Calculated properties

1. amorphous InGaZnO$_4$ quenched at 270 K/ps, Ga atom (bonded to 4 O at 1.82 to 1.90 Å) (the higher in coupling of 2 such), defect-free quenched configuration #6: DFT-r2SCAN (remark: such values missed their lab check; a learned potential made the glass) gallium-71 quadrupolar coupling C_Q 20.6 MHz, quadrupolar asymmetry parameter η$_Q$ 0.39